Simulation summary

Crystal  Case  Theory  Remark  Result
aqueous-phase ligand exchange [Pd(H2O)4]²⁺ + C2H3O2⁻ → [Pd(C2H3O2)(H2O)3]⁺ + H2O  ligand, in any protonation state: acetate  r2SCAN-D4/SMD//B3LYP-D4 with 12 explicit outer waters  the same calculation in ωB97M-V/SMD missed its lab check; the method's mean absolute error on like measurements is 1.9 log units; a structure keeps a stray imaginary mode  base-10 logarithm of the binding constant K at 25 °C 7.0
aqueous equilibrium [Al(H2O)6]³⁺ + C10H12N2O8⁴⁻ ⇌ [Al(C10H12N2O8)]⁻ + 6 H2O  ligand, in any protonation state: ethylenediaminetetraacetate  r2SCAN-D4/SMD//B3LYP-D4 with 12 explicit outer waters  the same calculation in ωB97M-V/SMD missed its lab check; the method's mean absolute error on like measurements is 1.9 log units  base-10 logarithm of the binding constant K at 25 °C 31.8
reaction [Cu(H2O)6]²⁺ + C2H8N2 ⇌ [Cu(C2H8N2)(H2O)3]²⁺ + 3 H2O in aqueous solution  ligand, in any protonation state: ethylenediamine  LC-ωPBE-D3(BJ)/SMD//B3LYP-D4 with no outer waters  the same calculation in ωB97M-V/SMD missed its lab check; the method's mean absolute error on like measurements is 8.8 log units  base-10 logarithm of the binding constant K at 25 °C 22.7
reaction [Ni(H2O)6]²⁺ + C4H4O4²⁻ ⇌ [Ni(C4H4O4)(H2O)5] + H2O in aqueous solution  ligand, in any protonation state: succinate  ωB97M-V/SMD//B3LYP-D4 with no outer waters  this method missed its lab check; the method's mean absolute error on like measurements is 8.1 log units  base-10 logarithm of the binding constant K at 25 °C 13.6; ΔrG° at 25 °C -77.4 kJ/mol
aqueous complex formation ([Ca(H2O)9]^2+ + HPO4^2- = [Ca(HPO4)(H2O)7] + 2 H2O)  ligand, in any protonation state: phosphate  ωB97M-V/SMD//B3LYP-D4 with no outer waters  this method missed its lab check; the method's mean absolute error on like measurements is 8.1 log units  base-10 logarithm of the binding constant K at 25 °C 11.6; ΔrG° at 25 °C -66.5 kJ/mol
[La(H2O)9]3+ + NH3 = [La(NH3)(H2O)7]3+ + 2 H2O (aqueous)  -  ωB97M-V/SMD//B3LYP-D4 with no outer waters  this method missed its lab check; the method's mean absolute error on like measurements is 8.1 log units  base-10 logarithm of the binding constant K at 25 °C -0.4; ΔrG° at 25 °C 2.0 kJ/mol
aqueous-phase ligand exchange [Zn(H2O)6]²⁺ + CH3O3S⁻ → [Zn(CH3O3S)(H2O)5]⁺ + H2O  ligand, in any protonation state: methanesulfonate  ωB97M-V/SMD//B3LYP-D4 with 12 explicit outer waters plus a DLPNO-CCSD(T) correction found without them  the same calculation in ωB97M-V/SMD missed its lab check; the method's mean absolute error on like measurements is 2.3 log units  base-10 logarithm of the binding constant K at 25 °C 1.3
[Ni(H3SiO4)(H2O)5]⁺(aq) + H3SiO4⁻(aq) ⇌ [Ni(H3SiO4)2(H2O)4](aq) + H2O  ligand, in any protonation state: silicate  ωB97M-V/SMD//B3LYP-D4 with 12 explicit outer waters  this method missed its lab check; the method's mean absolute error on like measurements is 1.8 log units  base-10 logarithm of the binding constant K at 25 °C 0.6; ΔrG° at 25 °C -3.5 kJ/mol